Calculations on a W atom (bonded to 6 C, and to Ga of the surface) of intact adsorbed W(CO)6 on bare GaN(10-10) (coverage 1.01 per nm²) with HSE06 ΔSCF on r2SCAN+rVV10 geometries (remark: its lab check passed, but had no case like this; its calibration, in a metal, may not carry over; at best metastable, as a reacted form is lower; less sure for a transition metal in a compound) yield a W 4f7/2 core-level binding energy (CLBE, from the surface's pre-adsorption vacuum level, aligned to one measured peak) of 37.02 eV. With transition-state theory on r2SCAN+rVV10 with PBEsol's prefactor, we obtain for one adsorbed palladium atom at a step with a triangular microfacet (B type) on the (0001) surface of hafnium (remark: this method missed its lab check on barriers; the slab's magnetism may be an artefact) a rate constant k(25 °C) per path for descent of the step by hopping of 3.3e-12 s⁻¹, a rate constant k(100 °C) per path for descent of the step by hopping of 2.1e-07 s⁻¹, a rate constant k(250 °C) per path for descent of the step by hopping of 0.062 s⁻¹ and a rate constant k(400 °C) per path for descent of the step by hopping of 67 s⁻¹. Calculations on the reaction MoO2Cl2* → MoO2Cl* + Cl* on Si-terminated Mo3Si(110) precovered with 17.7 Mo per nm² (1.35 nm² cell) with rev-vdW-DF2 yield a r(Mo···Cl) of the scissile bond in the transition structure of 3.08 angstrom, an imaginary frequency of the transition state (magnitude, rigid slab) of 64 1/cm, a Q_ads^TS (Bader, net) of -2.26 e and a ZPE difference between transition state and initial state of -0.01 eV. Calculations on dissolved Ca in Mo2C in Pbcn (rich limits set by the pure elements or spontaneous vacancies, ignoring other compounds) with r2SCAN (remark: this method missed its lab check) yield an activation energy for Mo-vacancy-mediated diffusion at equilibrium under Mo-rich conditions, referenced to the most stable site of 4.89 eV and a C-rich equilibrium activation enthalpy of diffusion via V_Mo, with its most stable site as the zero of energy of 4.64 eV. With DD-PBE0 on HSE06 geometries, we obtain for the Ca–F complex (Ca_{Al}–F_{O}) in sapphire (aluminum(III) oxide) (charge +2, spin 1, about C1 symmetry, nucleus: Al with 6 O at 1.80 to 2.04 Å, 6.44 Å from the atom with the most spin) (remark: the isotropic part lacks core polarization) a ²⁷Al isotropic hyperfine coupling constant of -8.36 MHz and an axial part b of the aluminum-27 hyperfine interaction (A∥ = A_iso + 2b) of -0.31 MHz. With r2SCAN, we obtain for the C–Ta complex (C_{O}–Ta_{Hf}) in hafnium zirconate in #7 (alloy with ordered site occupancies, energetically preferred defect structure taken separately for each charge) (remark: not checked against measurements) a lowest diagonal component of the elastic dipole tensor in its principal axes, for charge state -1 and a Fermi level at the valence band edge (positive if it swells the crystal) of 0.7 eV, an intermediate principal value of the elastic dipole tensor (positive = expansive) for charge state -1, Fermi level at the VBM of 5.7 eV and an elastic dipole tensor, max. principal value (q = -1, EF at VBM, > 0 for expansion) of 7.0 eV. Calculations on vanadium (V, which isn't a vacancy) on Ga's site in β-Ga2O3 in C2/m (charge +1, spin 1/2, on the Ga site with 6 O at a mean 2.00 Å, about Cs symmetry, nucleus: O with 1 V at 1.87 Å and 2 Ga at 1.89 Å, 1.87 Å from the atom with the most spin) with r2SCAN on HSE06 geometries yield a quadrupolar coupling constant χ of oxygen-17 of 4.55 MHz and a Voronoi spin population of the atom of -0.027 electrons. With HISS, we obtain for an interfacial In dangling bond backed by two P and one O, with H added, in Al2O3 on In-terminated InP(001) (in InP, 0.3 Å from the lower cation-terminated InP(001)/Al2O3 interface (no. 2)) (remark: one site in one model; the defect moves or rebonds away from this site; a lower structure may be missing; not checked against measurements) a defect passivation energy with a reservoir of H2 molecules and a mid-gap Fermi level in InP (negative for an exothermic reaction) of 0.55 eV.